Simulation summary

Task: estimate the r2SCAN meta-GGA result for RbTaSCl4 [C2] (-1% biaxial strain in the (010) plane).
Answer: strain-induced change in total energy 0.424 meV per atom and mean biaxial stress (tension positive) -0.237 GPa

Task: estimate the r2SCAN meta-GGA result for B2 PdAl (+2.4% (001) biaxial strain) (remark: doubtful: the k-mesh, or the interpolation on it, may be too coarse).
Answer: strain-induced change in total energy 5.779 meV per atom and mean biaxial stress (tension positive) 3.761 GPa